First-principles data

CsPBr3 (P-1) was studied in r2SCAN+rVV10, where its avg. Bader vol. (Cs) equals 38.4 Å3, its avg. Bader vol. (P) equals 21.4 Å3 and its avg. Bader vol. (Br) equals 38.2 Å3.
KSeF5 (Pnma) was studied in r²SCAN, where its avg. Bader vol. (K) equals 19.9 Å3, its avg. Bader vol. (Se) equals 11.1 Å3 and its avg. Bader vol. (F) equals 15.1 Å3.
Within r²SCAN, K3NaHg2F9 (P-3m1) is found to have an avg. Bader vol. (K) of 21.5 Å3, an avg. Bader vol. (Na) of 7.2 Å3, an avg. Bader vol. (Hg) of 16.1 Å3 and an avg. Bader vol. (F) of 16.6 Å3.
Within r²SCAN, BaAu2Al2 (I4/mmm) is found to have an avg. Bader vol. (Ba) of 26.4 Å3, an avg. Bader vol. (Au) of 35.4 Å3 and an avg. Bader vol. (Al) of 10.0 Å3.
MgMn2(PO4)2F2 (P1) was studied in r2SCAN+U, where its avg. Bader vol. (Mg) equals 5.2 Å3, its avg. Bader vol. (Mn) equals 7.8 Å3, its avg. Bader vol. (P) equals 2.8 Å3, its avg. Bader vol. (O) equals 15.2 Å3 and its avg. Bader vol. (F) equals 13.7 Å3.
TaMnFe4 (F-43m) was studied in r²SCAN, where its avg. Bader vol. (Ta) equals 15.3 Å3, its avg. Bader vol. (Mn) equals 12.4 Å3 and its avg. Bader vol. (Fe) equals 12.6 Å3.
Na2SrCdF6 (P2_1/c) was studied in r²SCAN, where its avg. Bader vol. (Na) equals 8.8 Å3, its avg. Bader vol. (Sr) equals 17.4 Å3, its avg. Bader vol. (Cd) equals 14.5 Å3 and its avg. Bader vol. (F) equals 16.9 Å3.
Within r2SCAN+rVV10, C12H9FOS2 (P2_1) is found to have an avg. Bader vol. (C) of 10.5 Å3, an avg. Bader vol. (H) of 6.3 Å3, an avg. Bader vol. (O) of 16.3 Å3, an avg. Bader vol. (S) of 24.1 Å3 and an avg. Bader vol. (F) of 17.0 Å3.